Simulation summary

DFT (r2SCAN) predicts that As1 Na1 O4 Tl2 [P2_1/m, no. 11] has a Tl 6s orbital occupancy per atom of 1.8, a DOS-weighted average of E − E_VBM over occupied Tl 6s states of -3.16 eV, a Tl 6p orbital occupancy per atom of 0.7, a DOS-weighted average of E − E_VBM over occupied Tl 6p states of -2.70 eV, an As 4s orbital occupancy per atom of 0.5 and a DOS-weighted average of E − E_VBM over occupied As 4s states of -8.18 eV.
DFT (r2SCAN) gives Cu1 Ir1 Si2 Y1 [I-4m2, no. 119] an Y 4d orbital occupancy per atom of 2.2, a mean energy of the filled yttrium 4d states measured from the Fermi level of -2.94 eV, an Ir 5d orbital occupancy per atom of 8.2, a mean energy of the filled iridium 5d states measured from the Fermi level of -3.46 eV, a Cu 3d orbital occupancy per atom of 9.7 and a mean energy of the filled copper 3d states measured from the Fermi level of -3.86 eV.
DFT (r2SCAN) predicts that Ca2Pd4AgGa3 [P-4m2] has a Pd 4d orbital occupancy per atom of 9.4, a mean energy of the filled palladium 4d states measured from the Fermi level of -3.32 eV, an Ag 4d orbital occupancy per atom of 9.8, a mean energy of the filled silver 4d states measured from the Fermi level of -4.99 eV, a Ga 4s orbital occupancy per atom of 1.4 and a mean energy of the filled gallium 4s states measured from the Fermi level of -6.49 eV.
r²SCAN+rVV10 gives Cs3 Pu1 Te6 Y2 [C2/m, no. 12] a Cs 5p orbital occupancy per atom of 6.0, a DOS-weighted average of E − E_VBM over occupied Cs 5p states of -9.03 eV, an Y 4d orbital occupancy per atom of 1.8, a Pu 6d orbital occupancy per atom of 2.1, a Pu 5f orbital occupancy per atom of 5.3 and a DOS-weighted average of E − E_VBM over occupied Pu 5f states of -0.75 eV.
r²SCAN+rVV10 gives C14H4Cl2N2O6 [P21/c] a C 2p orbital occupancy per atom of 2.6, a DOS-weighted average of E − E_VBM over occupied C 2p states of -5.01 eV, a H 1s orbital occupancy per atom of 0.7, a DOS-weighted average of E − E_VBM over occupied H 1s states of -5.65 eV, an O 2p orbital occupancy per atom of 4.4 and a DOS-weighted average of E − E_VBM over occupied O 2p states of -3.43 eV.
DFT (r2SCAN) gives Ir9 Mg1 Zr2 [P4/mmm, no. 123] a Zr 4d orbital occupancy per atom of 3.1, a mean energy of the filled zirconium 4d states measured from the Fermi level of -3.30 eV, an Ir 5d orbital occupancy per atom of 8.0 and a mean energy of the filled iridium 5d states measured from the Fermi level of -3.04 eV.
DFT (r2SCAN) predicts that In1 Mg4 Zn3 [P4/mmm, no. 123] has a Zn 3d orbital occupancy per atom of 10, a mean energy of the filled zinc 3d states measured from the Fermi level of -7.66 eV, an In 5s orbital occupancy per atom of 1.7, a mean energy of the filled indium 5s states measured from the Fermi level of -5.95 eV, an In 5p orbital occupancy per atom of 3.7 and a mean energy of the filled indium 5p states measured from the Fermi level of -2.95 eV.
DFT (r2SCAN) predicts that Mg2 P3 Rb1 Zn2 [R-3m, no. 166] has a Rb 4p orbital occupancy per atom of 6.0, a DOS-weighted average of E − E_VBM over occupied Rb 4p states of -11.46 eV, a Zn 3d orbital occupancy per atom of 10, a DOS-weighted average of E − E_VBM over occupied Zn 3d states of -7.28 eV, a P 3p orbital occupancy per atom of 4.8 and a DOS-weighted average of E − E_VBM over occupied P 3p states of -2.07 eV.